First-principles data

In₆Rh₄Sc₃Hf₃ [Amm2] | OFR2 (remark: doubtful: it includes the strain energy of another functional's geometry) | ΔH_f: -0.66 eV atom⁻¹
A15 Cr₃Si, point defect Pt_Si, 1 in every 8 substituted | PBEsol | density of states N(E) averaged over approximately E_F ± 0.4 eV: 0.719 states/eV per atom
CrMgP₂O₇ [C2], point defect V_O× (site 4 of 4), vs. pure elements, 33 atoms/cell | PBEsol | formation energy E_f: 4.16 eV
Ca6Al2O [C2/m] | BEEF-vdW | density of states N(E) averaged over approximately E_F ± 0.4 eV: 0.724 states/eV per atom
CoSrAsO₆ [P312], (112̄0) slab, film 9.7 angstroms in thickness | HSE06 | calculated band gap: 2.08 eV
ZrSnSe4 [Cmc21], P substituting for Se (site 4 of 4), 1 in 24 | rVV10 | calculated largest eigenvalue gap in the neighborhood of the Fermi level: 0.281 eV | calculated E_gap (HOMO-LUMO): 0.000 eV
Zn₄CrHf₇N₄ [Cm] | r2SCAN | magnetic moment: 0.09 μB per atom
ScSbO₄ [P2₁/c], (001) slab, film 13.2 angstroms in thickness | LDA | electron affinity: 4.99 eV